Formula, System, Functional, Remark, Polar displacement of the metals along the metal-oxygen chain axis [Å]
NbOI2-type phase of monolayer NbOI2, "with +4% biaxial strain applied, after relaxing an initially polar structure", r2SCAN, the same calculation in r2SCAN+rVV10 missed its lab check, 0.261
single-layer NbOI2-type NbOClI in which Cl and I occupy alternate bridge sites and each short metal pair straddles a bridging Cl, after relaxation of an initially polar structure, r2SCAN, the same calculation in r2SCAN+rVV10 missed its lab check, 0.127
single layer of NbOI2-type HfOCl2, after relaxation of an initially polar structure, r2SCAN+rVV10, this method missed its lab check; it has no polar well; another form is lower than the polar one, 0.000